{"formula": "Cs₂NaInF₆", "sg": "Fm3̄m", "xc": "DFT (PBE)", "calculated minimum direct band gap [eV]": 5.33}
{"formula": "RbMn2CuP2", "sg": "I4/mmm", "xc": "DFT (r2SCAN)", "atomic volume [Å³ per atom]": 21.2}
{"formula": "LiSmSe₂", "sg": "I4₁/amd", "xc": "DFT (PBE)", "atomic volume [Å³ per atom]": 24.7}
{"formula": "CsHgSb", "sg": "P6₃/mmc", "xc": "HSEsol", "calculated energy gap [eV]": 0.00}
{"formula": "Yb3CdIn2", "sg": "P-3m1", "xc": "DFT (r2SCAN)", "theoretical density [g/cm³]": 8.94, "ΔE vs. competing phases [meV/atom]": 4, "E_coh [eV per atom]": 2.55, "electronic density of states at the Fermi level N(EF) [per eV per atom]": 0.96}
{"formula": "Co₃F₇", "sg": "P1̄", "xc": "r2SCAN+U", "remark": "the magnetic order is undecided", "maximum on-site magnetic moment [μB]": 3.05, "saturation magnetization [T]": 0.18, "min(E_non-FM) − EFM [meV per magnetic atom]": -24}
{"formula": "Li4GeSe4", "sg": "Fmm2", "xc": "DFT (r2SCAN)", "theoretical density [g/cm³]": 3.47, "ΔE vs. competing phases [meV/atom]": 67, "E_coh [eV per atom]": 3.29}
{"formula": "Rb₂TiO₃", "sg": "Cmcm", "xc": "G0W0 from r2SCAN, before the exciton", "one-shot GW bandgap before subtracting the exciton binding energy [eV]": 6.04}